Computed values

Calculations on triclinic NaCa<sub>2</sub>Si<sub>3</sub>O<sub>8</sub>(OH) [P-1, No. 2] with r²SCAN yield an electron effective mass m* of 0.49 m_0.